DFT results

Task: estimate the TASK result for CaZrO3 (Amm2, No. 38).
Answer: E_onset (α = 10 μm⁻¹) 6.053 eV, R(589 nm) 9.585 %, optical constant n at 589 nm 1.897, imaginary refractive index (589 nm) 0.000, optical constant n at 193 nm 2.627 and imaginary refractive index (193 nm) 0.317
In the lab, CaZrO3 (orthorhombic perovskite, Pnma) shows a refractive index of 2.06 (at 589 nm, greatest principal value).

Q: What does DFT-r2SCAN give for Pb3CdSnTe5 (R3m, No. 160)?
A: The average volume per atom is 32.9 Å³ per atom.

Task: estimate the DFT-PBEsol result for double perovskite NaBa2O6I.
Answer: average volume per atom 14.3 Å³ per atom

Task: estimate the PBEsol+D3(BJ) result for Cu4Al (P213) (remark: doubtful).
Answer: density of electronic states g(E) within roughly 0.4 eV on either side of the Fermi level 0.308 states/eV per atom

Q: What does DFT-HSE06 give for CoGaB2O6 (R-3, No. 148) (ferromagnetic order)?
A: The maximum local spin moment is 3.214 μB.

Q: What does HSE06+D3 give for C7H5N (Pc, No. 7)?
A: The effective mass of electrons is 2.12 mₑ.

Q: What does SevenNet-l3i5 (machine-learned potential) give for Ru3Ni3Ge2Si2 (Cm) (-1% biaxial strain in the (010) plane)?
A: The total energy per atom referenced to zero strain is 1.101 meV atom⁻¹ and the mean biaxial stress (tension positive) is -1.251 GPa.

Task: estimate the rVV10 result for C16H4F6P2Se2 (P-1, No. 2) (at 6 gigapascals).
Answer: average volume per atom 10.5 Å³ per atom

Q: What does DFT-r2SCAN give for SnPtO4 (Cmmm, No. 65) ((100) biaxial strain, ε = -0.75%)?
A: The average volume per atom is 11.4 Å³ per atom.

Task: estimate the DFT-r2SCAN result for MnFe2In (P4/mmm, No. 123).
Answer: density of electronic states g(E) within roughly 0.2 eV on either side of the Fermi level 0.765 states/eV per atom, average electron speed at the Fermi level 3.051 10⁵ m/s, spin polarization near EF -50.25 %, C11 112.9 GPa, C12 113.8 GPa and C13 64.67 GPa

Q: What does DFT-PBEsol give for FePd8 (I4/mmm) (spins alternating (001) planes)?
A: The average volume per atom is 14.3 Å³ per atom.

Task: estimate the DFT-HSE06 result for SrMoTeO6 (P312, No. 149).
Answer: average volume per atom 14.8 Å³ per atom

Q: What does MACE-MPA-0 (machine-learned potential) give for CoNi2Si4 (R-3m, No. 166)?
A: The K0 is 149 GPa.

Task: estimate the DFT-r2SCAN result for NbAl8 (I4/mmm, No. 139).
Answer: average volume per atom 16.1 Å³ per atom

Q: What does DFT-r2SCAN give for NbWC2 (Pmm2) (+3% uniaxial strain along [100], other dimensions held)?
A: The density of electronic states g(E) within roughly 0.4 eV on either side of the Fermi level is 0.518 states/eV per atom, the total energy per atom referenced to zero strain is 23.90 meV atom⁻¹ and the σ (uniaxial, tension positive) is 22.79 GPa.

Q: What does DFT-PBEsol give for Sc5BiSe4 (Immm, No. 71) (+1% biaxial strain in (001), no Poisson relaxation)?
A: The density of electronic states g(E) within roughly 0.2 eV on either side of the Fermi level is 0.560 states/eV per atom, the total energy per atom referenced to zero strain is 2.496 meV atom⁻¹ and the mean biaxial stress (tension positive) is 1.819 GPa.

Q: What does EAM (force field) give for NiCu6 (R-3, No. 148)?
A: The Hill shear modulus is 55.08 GPa, the E_Hill is 145.6 GPa, the C11 is 229.8 GPa, the C12 is 98.32 GPa, the C13 is 79.71 GPa and the C33 is 247.1 GPa.

Task: estimate the DFT-r2SCAN result for Mo2ReSnS8 (Pmm2, No. 25) (ordered Pmm2 structure with 57% unlike-atom pairs).
Answer: density of electronic states g(E) within roughly 0.4 eV on either side of the Fermi level 0.323 states/eV per atom

Task: estimate the SevenNet-l3i5 (machine-learned potential) result for Zr2NbWN4 (C2/m, No. 12).
Answer: lowest Γ-point phonon frequency excluding acoustic modes (imaginary reported as negative) -44.98 cm⁻¹

Task: estimate the DFT-PBEsol result for WCo2Pt (I-4m2, No. 119) (collinear AFM, moments changing sign from one (100) plane to the next).
Answer: density of electronic states g(E) within roughly 0.4 eV on either side of the Fermi level 1.231 states/eV per atom and relative energy (reference: run with ferromagnetic initial moments) 24.72 meV per Co atom

Task: estimate the DFT-r2SCAN result for InAl3Sb3As (P3m1).
Answer: unit-cell parameter a 4.334 Å, lattice constant c 14.33 Å, D_calc 4.532 g/cm3, average nearest-neighbour interatomic distance 2.621 Å, minimum first-shell coordination distance d_min of Sb 2.661 Å and longest Sb bond length in the first coordination shell 2.820 Å

Q: What does DFT-PBEsol give for SrBF5 (Pmn2_1, No. 31)?
A: The formation energy from the elements is -3.37 eV atom⁻¹.

Q: What does rev-vdW-DF2 give for Hf3TeS5 (P31m, No. 157)?
A: The effective mass of electrons is 0.53 mₑ.

Q: What does DFT-r2SCAN give for BaSrHgGe (P4_2/mmc, No. 131)?
A: The density of electronic states g(E) within roughly 0.4 eV on either side of the Fermi level is 0.454 states/eV per atom and the relative energy E_rel (reference: F-43m ordering) is 72.61 meV atom⁻¹.

Q: What does DFT-PBEsol give for CrRuFeGa (F-43m, No. 216)?
A: The density of electronic states g(E) within roughly 0.2 eV on either side of the Fermi level is 0.898 states/eV per atom, the average electron speed at the Fermi level is 1.486 10⁵ m/s, the spin polarization near EF is 90.79 % and the maximum local spin moment is 1.241 μB.

Task: estimate the DFT-HSE06 result for HfZrMoTiO8 (P222).
Answer: unit-cell parameter a 4.921 Å, length of lattice vector b 5.059 Å, lattice constant c 5.066 Å, D_calc 7.130 g/cm3, average nearest-neighbour interatomic distance 1.953 Å and minimum first-shell coordination distance d_min of O 1.865 Å

Task: estimate the LAK result for Rb2GeBr2I2 (I4/mmm, No. 139) ((001) biaxial strain, ε = -2%).
Answer: effective mass of electrons 0.19 mₑ

Task: estimate the DFT-HSE06 result for LaScPtNiZn4 (Amm2).
Answer: calculated bandgap 0.00 eV

Task: estimate the MS-B86bl result for CeRu2CP (Cmcm, No. 63).
Answer: density of electronic states g(E) within roughly 0.2 eV on either side of the Fermi level 1.081 states/eV per atom

Q: What does SevenNet-l3i5 (machine-learned potential) give for YAuOTe (Cmme, No. 67)?
A: The formation energy from the elements is -1.81 eV atom⁻¹.

Q: What does rev-vdW-DF2 give for CuO2 (P4_2/mnm, No. 136)?
A: The density of electronic states g(E) within roughly 0.2 eV on either side of the Fermi level is 0.974 states/eV per atom and the relative energy E_rel (reference: Cmcm structure) is -43.22 meV atom⁻¹.

Task: estimate the r2SCAN+rVV10 result for MnTe2 (R-3m, No. 166).
Answer: unit-cell parameter a 3.889 Å, lattice constant c 36.72 Å, D_calc 6.425 g/cm3, average nearest-neighbour interatomic distance 2.714 Å and shortest Mn–X distance (X any atom) 2.713 Å
In the lab, MnTe2 (Pa-3) shows a density of 6.15 g/cm³ (from lattice constant).